Compound & Symmetry & Theory & Result \\
\hline
FrZnCmSe3 & No. 63 & r2SCAN+rVV10 & size of the spin moment μ_S per curium atom with spin-orbit interaction included 6.56 μB \\
Cs3PuO4(OH)2·H2O & No. 14 & DFT (r2SCAN) & abs(m_spin) on Pu (SOC) 0.91 μB; net μ_spin (SOC) 0.96 μB per formula unit \\
NiMo2Re2S8 & No. 44 & DFT (r2SCAN) & abs(m_spin) on Ni (SOC) 1.25 μB \\
BaVWO6 & No. 5 & r2SCAN+U & abs(m_spin) on V (SOC) 0.80 μB; net μ_spin (SOC) 1.00 μB per formula unit \\
AcGaIrO6 & No. 149 & DFT (r2SCAN) & abs(m_spin) on Ir (SOC) 1.06 μB; abs(m_spin) on O (SOC) 0.16 μB \\
CsAmSe2 & No. 166 & r2SCAN+rVV10 & abs(m_spin) on Am (SOC) 5.80 μB; net μ_spin (SOC) 5.85 μB per formula unit \\
Sr2CoSbO6 & C2/m & r2SCAN+U & abs(m_spin) on Co (SOC) 2.98 μB \\
Ta2FeIr9 & No. 123 & DFT (r2SCAN) & abs(m_spin) on Fe (SOC) 3.35 μB \\
RbUReO6 & No. 44 & r2SCAN+U & abs(m_spin) on U (SOC) 0.87 μB; abs(m_spin) on Re (SOC) 0.24 μB \\
Tl2VBr5Cl & No. 107 & r2SCAN+U+rVV10 & abs(m_spin) on V (SOC) 1.00 μB \\
Mg2CoSn2 & No. 11 & DFT (r2SCAN) & abs(m_spin) on Co (SOC) 0.31 μB \\
Ca2PaPuAs4 & No. 10 & r2SCAN+rVV10 & abs(m_spin) on Pu (SOC) 4.54 μB; net μ_spin (SOC) 4.81 μB per formula unit \\
K2Na2IrO4 & No. 14 & DFT (r2SCAN) & abs(m_spin) on Ir (SOC) 1.13 μB; abs(m_spin) on O (SOC) 0.26 μB \\
HfTaV4 & No. 216 & DFT (r2SCAN) & abs(m_spin) on V (SOC) 0.26 μB; net μ_spin (SOC) 1.55 μB per formula unit \\
FePtAl2 & No. 225 & DFT (r2SCAN) & abs(m_spin) on Fe (SOC) 1.77 μB \\
CoPtCrO6 & No. 15 & r2SCAN+U & abs(m_spin) on Co (SOC) 2.93 μB; abs(m_spin) on Pt (SOC) 0.24 μB; abs(m_spin) on Cr (SOC) 1.83 μB; abs(m_spin) on O (SOC) 0.28 μB; net μ_spin (SOC) 2.93 μB per formula unit \\
Cr2RhPt & No. 119 & DFT (r2SCAN) & abs(m_spin) on Cr (SOC) 2.91 μB \\
Ca3NiPd6Pt2 & No. 166 & DFT (r2SCAN) & abs(m_spin) on Ni (SOC) 0.85 μB \\
Cs2UI4Cl2 & C2/m & r2SCAN+U & abs(m_spin) on U (SOC) 1.79 μB; net μ_spin (SOC) 1.91 μB per formula unit \\
RbGeVI6 & No. 149 & r2SCAN+U+rVV10 & abs(m_spin) on V (SOC) 2.07 μB; net μ_spin (SOC) 2.02 μB per formula unit \\
TaCoRu2 & No. 123 & DFT (r2SCAN) & abs(m_spin) on Co (SOC) 1.40 μB \\
CrNpMoO6 & No. 163 & r2SCAN+U & abs(m_spin) on Cr (SOC) 2.39 μB; abs(m_spin) on Np (SOC) 1.35 μB; abs(m_spin) on Mo (SOC) 1.73 μB; net μ_spin (SOC) 6.92 μB per formula unit \\
K2Y2USe6 & No. 12 & r2SCAN+rVV10 & abs(m_spin) on U (SOC) 1.86 μB \\
Ba4TiRe2O12 & No. 166 & r2SCAN+U & abs(m_spin) on Ti (SOC) 0.20 μB; abs(m_spin) on Re (SOC) 0.32 μB; net μ_spin (SOC) 1.85 μB per formula unit \\